First-principles data

Formula & Symmetry & Method & Result \\
\hline
Sn$_2$VO$_6$ (tin vanadium oxide) & Pmn2$_1$ & r2SCAN+U+rVV10 & volume 11 Å³ per atom \\
CaIn$_2$O$_2$ (calcium indium oxide) & P2$_1$/c & r2SCAN & net moment 0.0 μB per atom \\